Simulation summary

At the DD-RSH-CAM level, Er incorporated on the Ga sublattice (ErGa) in zinc blende GaSb shows a distance between Er and its nearest neighbor Sb in the 0 charge state of 2.91 Å and a displacement of Er from the lattice site in charge state 0 of 2.27 Å.